Ga2CuPd4Y (P4/mmm) | PET-OMAD-S (machine-learned potential) | Hill-averaged shear modulus GH 20.07 GPa | Hill-averaged Young's modulus 57.40 GPa | elastic tensor component C11 183.5 GPa | elastic tensor component C12 94.90 GPa | elastic tensor component C13 128.8 GPa | elastic tensor component C33 155.2 GPa